First-principles data

Compound & Symmetry & System & Theory & Remark & Result \\
\hline
ZrSi2O6 & C222 & - & PBEsol & doubtful & orientationally averaged effective hole mass (harmonic average) 1.905 m_e \\
AuInClBr & Amm2 & on the lattice of AgInClBr & rev-vdW-DF2 & - & mean carrier speed at the Fermi energy 4.769 10⁵ m/s \\